Computed values

Within RPBE on rescaled r²SCAN geometries, an extra S atom in amorphous WN (mean over cells, without zero-point energy) (remark: not checked against measurements; an unconverged hop may be higher; for H in metallic glasses such barriers are mostly above the measured ones; a learned potential made the glass) is found to have a per-atom activation energy of the permeation coefficient with spin-triplet S2 gas as the reference of 3.83 eV. Within r2SCAN, an added carbon atom in amorphous Ti47N33O20 (zero-point energy omitted, average of the model structures) (remark: not checked against measurements; an unconverged hop may be higher; the chain of hops may not join up in DFT; for H in metallic glasses such barriers are mostly above the measured ones; a learned potential made the glass) is found to have a permeation barrier per C atom with respect to diamond of 3.48 eV.